First-principles data

Crystal, Space group, System, Functional, Remark, Result
Zr₄PtCu, "P4/mmm, tetragonal", -, optB88-vdW, -, average DOS within approximately ±0.4 eV of the Fermi level 0.732 states/eV per atom
NiBi₃(010) slab, "Pnma, orthorhombic", d_slab = 6.1 Å, DFT (LDA), doubtful: it includes the strain energy of another functional's geometry, E_surf 0.60 J/m²
L10 CoPt, "P4/mmm, tetragonal", "Sc dopant on a Co site, 1 out of 16", DFT-HSE06, -, largest single-site spin moment (m_max) 2.431 μB
RuAsSe(100) slab, "P2₁, monoclinic", d_slab = 11.2 Å, DFT-r2SCAN, -, CBM depth below vacuum 5.00 eV
CaY₂Cu₂Al₇, "C2/m, monoclinic", "neutral Y vacancy defect, 36 atoms/cell", HSEsol, -, average DOS within approximately ±0.4 eV of the Fermi level 0.323 states/eV per atom
ordered Ga₀.₅Al₀.₅Te₀.₂₅Se₀.₇₅, "P3m1, trigonal", "neutral Se vacancy defect (site 2 of 6), 48-atom host supercell, chemical potentials taken from the elemental phases", HSE06+D3(BJ), doubtful: it includes the strain energy of another functional's geometry, E_form 3.66 eV
Hf₂Fe₃Sn(101̄0) slab, "P6₃/mmc, hexagonal", d_slab = 8.8 Å, DFT-r2SCAN, doubtful: it includes the strain energy of another functional's geometry, E_surf 2.44 J/m²
CuSbS, Pnma, "Bi substituting for Sb, 1 in 8", DFT-PBEsol, -, calculated HOMO-LUMO energy gap ΔEHL 0.000 eV
A15 V3Si, Pm-3n, "Mo substituting for Si, 1 in 8", rSCAN, doubtful: it includes the strain energy of another functional's geometry, substitution energy 1.68 eV
TiPd₇Cu₄, "P3̄m1, trigonal", "In dopant on a Pd site (next to 4 Cu, 7 Pd and 3 Ti), doped with 14.3% indium", BEEF-vdW, -, average DOS within approximately ±0.4 eV of the Fermi level 0.575 states/eV per atom
monoclinic Ba₂TiO₄, -, "Bi dopant on a Ba site (8-fold site), 1 out of 8", DD-r²SCANH, doubtful: the result may have an error that comes from the set-up or the analysis, calculated max. energy gap near EF 3.067 eV
AgCrTe₂(112̄0) slab, "R3̄m, rhombohedral", d_slab = 5.9 Å, MACE-MPA-0 (machine-learned potential), -, E_surf 0.42 J/m²
ordered CdS₀.₂₅Se₀.₇₅(010) slab, "C2/m, monoclinic", d_slab = 7.9 Å, DFT-PBEsol, -, E_surf 0.55 J/m²
TiCuAgF₈, "P3m1, trigonal", -, r²SCAN+SOC, -, magnetic moment per atom 0.09 μ_B/atom
Ti₂Mo₂Ru, "I4/mmm, tetragonal", "Mg dopant on a Ti site, 1 out of 10", DFT-r2SCAN, -, substitution energy 1.90 eV
ordered CsMg₀.₅Cd₀.₅Sb₀.₇₅As₀.₂₅, "Fmm2, orthorhombic", -, PET-OMat-S (machine-learned potential), -, polycrystalline shear wave velocity 1.536 km s⁻¹; ΘD (elastic) 152.3 K
Hf₄AuGaN₂, "P6̄m2, hexagonal", "Al dopant on a Ga site, 1 out of 4", DFT-r2SCAN, -, a 3.229 Å; length of lattice vector c 13.88 Å; mean dopant-site bond length (CN = 12) 3.063 Å; relative change in volume per atom 0.197 %
Pt₃TeS₃Se₂, "P3m1, trigonal", "neutral F interstitial, 36 atoms/cell", HSEsol, -, average DOS within approximately ±0.4 eV of the Fermi level 0.102 states/eV per atom
ordered Zr₀.₈Ti₀.₂O, "C2/m, monoclinic", -, MACE-MPA-0 (machine-learned potential), -, polycrystalline shear wave velocity 3.094 km s⁻¹; ΘD (elastic) 435.8 K
RuIrO4, Cmmm, "neutral Ru-on-Ir antisite, 24-atom cell", DFT-PBEsol, -, average DOS within approximately ±0.4 eV of the Fermi level 0.521 states/eV per atom
ordered Hg₀.₂₅Zn₀.₇₅Se₀.₅Te₀.₅, "P3m1, trigonal", "Bi dopant on a Se site (next to 4 Zn), 1 out of 8", HSE03, -, calculated max. energy gap near EF 0.628 eV; calculated HOMO-LUMO energy gap ΔEHL 0.000 eV
Hf3SSe3Te2, P3m1, -, r²SCAN+D3(BJ), -, average DOS within approximately ±0.4 eV of the Fermi level 0.170 states/eV per atom
Ba₇Au₂In₂, "C2/m, monoclinic", "neutral Ba vacancy defect (site 1 of 3), 33-atom host supercell, chemical potentials taken from the elemental phases", SevenNet-0 (machine-learned potential), -, E_form 0.94 eV
HfNb₂Se₆, "C2/m, monoclinic", "two-dimensional crystal, number of layers: 2", HSE06+D3(BJ), -, calculated E_gap 0.00 eV
Sc4Rh2CoPd, R-3m, "(10-10) surface, 6.5 Å film", DFT-HSE06, -, calculated E_gap 0.00 eV
Pb3Cd5S6Te2, Cm, "neutral Pb vacancy (next to 1 S and 3 Te), 32-atom cell", DFT-HSE06, -, "avg. 1NN radial relaxation around the defect (+ outward, − inward) -0.204 Å; maximum host-atom displacement 1.250 Å"
MgTi₅N₆(010) slab, "C2/m, monoclinic", d_slab = 4.5 Å, DFT-HSE06, -, calculated E_gap 0.00 eV
Ba₂Sr₂Ge₂AsSe₇, "P1, triclinic", well-separated dopants, DFT-HSE06, doubtful: the reference from which the result counts may be unsound, energy of the pair relative to the two isolated defects -0.368 eV
Ag4Al3GaTe8, P1, -, DFT-HSE06, -, mixing energy relative to AgGaTe₂ and AgAlTe₂ in the P21/c structure 0.505 meV/atom
AgCu₆In, "P6̄m2, hexagonal", "neutral O interstitial, 24-atom host supercell, chemical potentials taken from the elemental phases", BEEF-vdW, doubtful: it includes the strain energy of another functional's geometry, E_form 0.21 eV
MnPd₉Au₂, "P4/mmm, tetragonal", "Ni dopant on an Au site, 1 out of 8", r²SCAN+rVV10, -, average DOS within approximately ±0.4 eV of the Fermi level 0.900 states/eV per atom; electron spin polarization in an energy window around EF -18.97 %; total magnetic moment per cell 27.13 μB; largest single-site spin moment (m_max) 4.264 μB
Pb6S5Te, C2/m, -, DFT-PBEsol, without LO-TO splitting, highest optical phonon frequency at Γ 211 cm⁻¹